Q: What does rMS-RPBEl give for ordered Mg0.5CdZn0.5SO (#6)?
A: The me* is 0.19 m₀.

Q: What does HSE06+D3(BJ) give for Bi3SbO4F4 (#8)?
A: The me* is 0.55 m₀.

Task: estimate the AM05 result for BaBi2B2O7 (#155).
Answer: me* 0.59 m₀

Q: What does rVV10 give for HgI2Cl (#1)?
A: The me* is 0.52 m₀.

Task: estimate the DFT-LDA result for Sc2In2YN5 (R3m).
Answer: me* 0.54 m₀

Q: What does SCAN+rVV10 give for Ba2PbS3 (#164)?
A: The me* is 0.39 m₀.

Q: What does DFT-LDA give for Cs2KRbAg2Sb2 (Pm)?
A: The me* is 0.52 m₀.

Task: estimate the GGA-PBEsol result for Mg2ZnCd3Se2Te4 (#5).
Answer: me* 0.10 m₀